Simulation summary

titanium orthosilicate in I4_1md
functional: HSE06
remark: doubtful: it includes the strain energy of another functional's geometry
energy of mixing from TiO2 and SiO2 in the P42/mnm structure: 82.94 meV/atom